GW (G₀W₀@r²SCAN) run on AuScS₂ [R-3m, No. 166], start: r²SCAN finished: theoretical band gap = 2.57 eV
r²SCAN+rVV10 run on TiTaMo [C2/m, No. 12] finished: theoretical band gap = 0.00 eV
r²SCAN+rVV10 run on Sb₂SeCl [R-3m, No. 166] finished: formation energy = -0.44 eV/atom
r2SCAN meta-GGA run on CaPd₄Si₃ [P4/mmm, No. 123] finished: bulk modulus = 134 GPa
r²SCAN+U run on Mn₇(PO₄)₆ [P-1, No. 2] finished: bulk modulus = 76 GPa
Boltzmann equation in the hybrid HSE06 run on Y3InO6 [Cmc21], temperature: 300 finished: mean lattice thermal conductivity at 300 K by the Boltzmann equation in HSE06 = 3.75 W/(m K), lattice thermal conductivity in its worst direction at 300 K by the Boltzmann equation in HSE06 = 3.15 W/(m K), ratio of the best direction's lattice thermal conductivity to the worst's at 300 K by the Boltzmann equation in HSE06 = 1.55, mean width of the phonons, as a share of their frequency, at 300 K by the Boltzmann equation in HSE06 = 2.37 %, share of the lattice thermal conductivity that is tunnelling between modes at 300 K by the Boltzmann equation in HSE06 = 12.76 %
HSE06 hybrid DFT run on SiTeS [P-1, No. 2] finished: theoretical band gap = 2.46 eV
r2SCAN meta-GGA run on Ho2Ti2O7 [Fd-3m] finished: density = 7.03 g/cm³, energy above competing phases = 14 meV/atom; vs experimental value: density 6940 kg/m³, or 6.94 g/cm³